| Crystal | Space group | System | Theory | Remark | Result |
|---|---|---|---|---|---|
| HfZrO4 | Pc | (Al_Hf–Y_Hf) defect complex, polar orthorhombic phase, Hf and Zr in alternate (001) planes, charge -1, spin 1/2, about C1 symmetry, nucleus: O with 1 Zr at 2.06 Å, 1 Hf at 2.10 Å and 1 Y at 2.14 Å, 2.92 Å from the atom with the most spin | DD-PBE0 on HSE06 geometries | this charge is never the stable one | isotropic ¹⁷O hyperfine coupling a -3.84 MHz; axial ¹⁷O hyperfine coupling b (A∥ = a + 2b) -3.70 MHz; quadrupole coupling eQVzz/h of ¹⁷O 1.44 MHz; net spin on the atom (in its Voronoi cell) 0.020 electrons |
| W at the Σ9 (221)[1-10] symmetric tilt grain boundary in fcc Ir | - | substituting for Ir, 2.25 solute atoms per nm² | LAK + Landauer transport | the same calculation in r2SCAN missed its lab check on pure metals' clean boundaries; may not be converged | specific resistance added to the clean boundary's 0.133 fΩ m²; specific resistance 0.807 fΩ m²; mean electron reflection probability 60.9 %; Landauer conductance per area 0.7541 ×10¹⁵ S/m² |
| HCO on F-precovered Ru(0001) (11.8 F/nm²) | - | slab cell with a surface area of 1.02 nm² | r2SCAN+rVV10//rev-vdW-DF2 | the same calculation in rev-vdW-DF2 missed its lab check on clean surfaces | formation energy (against CH4(g), H2O(g) and H2(g)) 2.13 eV |
| gas-phase dissociative electron attachment e⁻ + HfCl3(hmds) → HfCl2(hmds)⁻ + Cl | - | hmds: bis(trimethylsilyl)amido | B2GP-PLYP-D3(BJ)//ωB97X-D3(BJ) | not checked against measurements | thermochemical threshold energy at 0 K 4.28 eV |
| Hf in place of one N atom 4.8 Å below the N-terminated ε-TaN(10-11) surface | - | Hf relaxes off the site | RPBE on rescaled rev-vdW-DF2 geometries | the same calculation in rev-vdW-DF2 missed its lab check on pure metals; metastable, as a structure with a displaced host atom lies over 1 eV lower | substitution energy (Hf taken from solid Hf, N returned to gaseous NH3 minus 3/2 H2) 10.12 eV |
| SiH3N(CH3)2 adsorbed on Si-terminated NbSi2(10-12) precovered with 3.9 N(CH3)2 per nm² | - | 1.53 nm² cell | optB88-vdW//rev-vdW-DF2 | the same calculation in rev-vdW-DF2 missed its lab check on clean surfaces; an adsorbed state may be short-lived | adsorption energy (negative if bound) -0.52 eV |
| isolated Y adatom on Cu(111) | - | - | RPBE | the same calculation in r2SCAN+rVV10 missed its lab check on barriers | hopping diffusion barrier in the easiest direction 0.013 eV |
| an O vacancy near the interface of Hf0.5Zr0.5O2/SiO2 on Si(001) | - | 2.7 Å into the amorphous Hf0.5Zr0.5O2 from interface 2, the first interface of SiO2 with Hf0.5Zr0.5O2, at a site bonded to 1 Hf + 2 Zr | r2SCAN meta-GGA | one site in one model; a metastable level in HSE06; includes a wider rearrangement of the stack; not converged with the cell's size; a lower structure may be missing; the same calculation in HSE06 missed its lab check | transition level above valence band of Si (+2/+1) 0.73 eV |
| interstitial H near the interfaces of ZrO2 over SiO2 on Si(001) | - | d = 2.1 Å into a-SiO2 from the first SiO2/ZrO2 interface (interface 2), 1×O in the +1 state, 1×Zr in the -1 state | r2SCAN meta-GGA | one site in one model; the same calculation in HSE06 missed its lab check | transition level above valence band of Si (+1/-1) 0.19 eV |
| amorphous indium gallium zinc oxide with an atomic ratio of In:Ga:Zn = 1:4:1 | - | O atom (bonded to 3 Ga at 1.84 to 1.90 Å), quenched, defect-free, sample ID 3 | r2SCAN meta-GGA | such values missed their lab check; a learned potential made the glass; the sign means little, as η is near 1 | quadrupole coupling C_Q of ¹⁷O 4.93 MHz; field-gradient asymmetry η 0.91 |
| dimerized Si(100)-(2×1) with one terminal Si-H bond per dimer atom | - | etch step (*Si)2(*SiH)Si• + FNO(g) → (*Si)2(*SiH)SiF + NO(g) (the dangling bond taking F from FNO), A_cell = 1.18 nm² | r2SCAN+rVV10 | this method missed its lab check on barriers; no saddle was found; semilocal DFT tends to lower or remove radicals' barriers | activation barrier (from the start of the path) 0.00 eV |
| the product complex of the gas-phase protolysis Co(EtCp)2 + N2H4 → Co(NH2NH)(EtCp) + EtCpH | - | doublet; EtCpH: 1-ethylcyclopentadiene | PW6B95-D3(BJ)//ωB97X-D3(BJ) | not checked against measurements | enthalpy at 298 K relative to the separated reactants 73.6 kJ/mol |
| gaseous BBr3 | - | name: boron tribromide | binary-encounter-Bethe (BEB) theory on G0W0 levels//ωB97X-D3(BJ) | not checked against measurements | electron energy at the peak of the ionization cross section 62 eV |
| Si0.5Ge0.5(100), with OH on each dimer's Si and H on its Ge, on alternate sides of the row | - | N atom (in C8H26N4Sn; bonded to H, 2 C and Sn; donating an H bond to O; N-C 1.47 Å, N-Sn 2.44 Å) of reacted Sn(NMe2)4 (turned into C8H26N4Sn (with H2 from the slab, on Ge)), coverage 0.82 per nm² | r2SCAN on r2SCAN+rVV10 geometries | one random arrangement of the alloy; other products may be lower | Bader charge of N (ground state) -1.21 e; Bader charge of N (with the core hole, counting its charge) -1.23 e; adsorbate's gain of Bader electrons with the core hole (which overstates the charge transfer) 0.23 |
| Ni(iPr-dad)2 adsorbed on Ni/Si-terminated NiSi(111) precovered with 2.6 H per nm² | - | 1.54 nm² cell, iPr-dad: 1,4-diisopropyl-1,4-diazabutadiene | rev-vdW-DF2 | this method missed its lab check on clean surfaces | adsorption energy (negative if bound) -1.32 eV |
| (11-20)-oriented α-AlF3 | - | ligand transfer F* + SiHCl(CH3)2 → Cl* + SiHF(CH3)2, which hands Cl to a top Al atom (originally bonded to 5 F), 1.39 nm² slab cell | r2SCAN+rVV10 | the ligand ends on another atom | Cl-Al distance in the product between the atoms that were meant to bond 3.57 Å |
| gaseous SnCl3(OMe) | - | name: trichloro(methoxo)tin | binary-encounter-Bethe (BEB) theory on Hartree-Fock orbitals with an ωB97M-V threshold | this method missed its lab check | peak total electron-impact ionization cross section 15.8 Å² |
| Mg3CdTe4 | P-43m | Bi_Cd, chemically ordered alloy | DD-RSH-CAM | - | distance from the Bi atom to its nearest neighbour, Te (charge -1) 3.03 Å; displacement of the Bi atom from the lattice site (charge -1) 1.05 Å |
| amorphous HfO2 with 6.7×10¹⁴ F atoms/cm² | - | etch step *HfF5 + HF(g) → *HfF5-F + H (on 1 O) (HF splitting its H-F bond), at a site where one Hf atom starts bonded to F at 1.89, F at 2.06, F at 2.09, F at 2.15, F at 2.16, O at 1.96 Å, 1.19 nm² cell | RPBE//r2SCAN+rVV10 | not checked against measurements; one patch of a glass that a learned potential made; one site of one small amorphous model; the surface is metastable, as it has a lower form | adsorption energy before reaction (negative if bound) -0.16 eV; reaction energy (from the separated reactants to the product) -0.18 eV |
| clean (110) surface of molybdenum | - | C atom (bonded to 3 H and Zn, and to Mo of the surface) of intact adsorbed ZnMe2, 0.89 nm⁻² coverage | r2SCAN on r2SCAN+rVV10 geometries | at best metastable, as a reacted form is lower | Bader charge of C (ground state) -0.39 e; Bader charge of C (with the core hole, counting its charge) -1.21 e; adsorbate's gain of Bader electrons with the core hole (which overstates the charge transfer) 0.56 |
| rutile TiO2 with 1 Zn for Ti and 2 F for O in 16 formula units | - | lowest arrangement found, stress-free, space group C2/m, the ideal rutile cell's axes a ≤ b | r2SCAN+rVV10 | not checked against measurements | lattice constant a 4.598 Å; lattice constant b 4.598 Å; lattice constant c 2.957 Å; volume per formula unit 31.25 Å³; largest deviation of a cell angle from 90° 0.7 degrees |
| regular C-O bond near the SiO2/4H-SiC(1-100) interface | - | 0.4 Å into the amorphous SiO2 from interface 1, total charge 0, reaction: C-O + H2O → C-OH + H-O | HISS | one path at one site in one model; may include a change elsewhere in the stack; the products have a lower arrangement; not checked against measurements | energy of the final state relative to the neutral site alone and H2O in the gas 1.17 eV |
| AlN | - | (Zr_Al–N_i) defect complex, charge +1, spin 1/2, about C1 symmetry, nucleus: Zr with 6 N at 2.03 to 2.66 Å, part of the defect, 2.06 Å from the atom with the most spin | HSE06 hybrid DFT | the isotropic part lacks core polarization | axial ⁹¹Zr hyperfine coupling b (A∥ = a + 2b) -2.41 MHz |
| (101)-oriented alpha-cristobalite SiO2 with a silanol number of 4.9 OH/nm2 (all single silanols) | - | reaction O-GaEt(OH)* + H2O → O-Ga(OH)2* + C2H6 (co-reactant's ligand exchange; following O-H* + GaEt3 → O-GaEt2* + C2H6 and then O-GaEt2* + H2O → O-GaEt(OH)* + C2H6; the grafted Ga is bonded to one O and one OH of the surface), A_cell = 1.63 nm² | transition-state theory on HSE06-D3(BJ)//r2SCAN+rVV10 with a CCSD(T) cluster correction | r2SCAN+rVV10 missed its lab check on barriers; a higher saddle may lie on the way | log10 of the rate constant of crossing the barrier in s⁻¹ (from the adsorbed state, 400 °C) -1.2 |
| TaSi2 | P6222 | vanadium-on-Si substitution | optB86b-vdW on r2SCAN geometries | not checked against measurements | solution energy (against bulk V and bulk Si) 1.31 eV |
| the reaction CH3N* → CH2N* + H* on Al/Cu-terminated θ-CuAl2(101) | - | - | r2SCAN+rVV10//rev-vdW-DF2 | the same calculation in rev-vdW-DF2 missed its lab check | activation barrier from the adsorbed reactant 1.42 eV |
| Cu-on-Mo substitution at the tetragonal-MoSi2(110)/wurtzite-AlN(000-1) coincidence interface, N-terminated on the AlN side | - | 1 solute per 0.71 nm², 4:9 surface unit cell match, twist angle 0.1°, AlN strain -2.8% and -3.1% | RPBE | not checked against measurements; an idealized interface, with no sites tried inside the AlN | segregation energy from a substitutional site in bulk MoSi2 (negative if bound) (most stable site) -2.10 eV |
| (111) CdF2 surface | - | reaction Cd* + 2 F* + 2 C2H6(g) → Cd vacancy + Cd(C2H5)2(g) + 2 HF(g) at a top Cd atom (originally bonded to 7 F), 1.50 nm² slab cell | rev-vdW-DF2//r2SCAN+rVV10 | r2SCAN+rVV10 missed its lab check on which materials etch | overall reaction energy per atom removed 5.34 eV |
| gaseous Nb(CF3)Cl4 | - | name: tetrachloro(trifluoromethyl)niobium | G0W0@ωB97X-D3(BJ)//ωB97X-D3(BJ) | not checked against measurements | binding energy of occupied level 13 (counted from the highest, with levels of like energy grouped) 16.8 eV; binding energy of occupied level 14 (counted from the highest, with levels of like energy grouped) 19.2 eV; binding energy of occupied level 15 (counted from the highest, with levels of like energy grouped) 20.0 eV; binding energy of occupied level 16 (counted from the highest, with levels of like energy grouped) 23.2 eV; binding energy of occupied level 17 (counted from the highest, with levels of like energy grouped) 25.2 eV; binding energy of occupied level 18 (counted from the highest, with levels of like energy grouped) 25.7 eV |
| EtSH adsorbed on TiN(111), with a full layer of F in the places of the next N | - | molecular adsorption, coverage 1.08 nm⁻² | r2SCAN+rVV10 | not checked against measurements; an idealized termination | adsorption energy (negative if bound) -0.30 eV |
| the aqueous oxidation of the In-As bond of In(OH)2(H2O)-AsH2 (a cluster model of InAs) by H2O2 | - | 6 further explicit waters, etchant at 1 mol/L, an alternative to the lowest path found, multistep oxidation | PBE0-D3(BJ)/SMD//B3LYP-D4 | this method missed its lab check; the metal has fewer neighbors than in many solids, so may react far more easily than its film; the metal may hold too few waters; ωB97M-V's barriers on metals are below measured ones | Gibbs energy barrier at 25 °C (largest rise from the reactants or any minimum reached first) 96.3 kJ/mol |
| α-Ga2O3 (R-3c) with Nb on 3.12% of the Ga sites (1.3×10²¹ cm⁻³) | - | periodic array of neutral dopants, at the undoped r2SCAN lattice, no spin-orbit coupling | TASK on r2SCAN geometries | not checked against measurements | share of the conduction band edge on Nb 0.4 %; spin splitting of the conduction band edge (minority minus majority) 0.033 eV |